alpha-aluminum oxide [#167], niobium-for-aluminum substitution, charge 0, spin 1, about C3 symmetry, nucleus: Al with 6 O at 1.84 to 1.98 Å, 3.57 Å from the atom with the most spin, mean of 3 alike by r²SCAN on HSE06 geometries (remark: the sign means little, as η is near 1) → aluminum-27 nuclear quadrupole coupling eQV_zz/h 2.28 MHz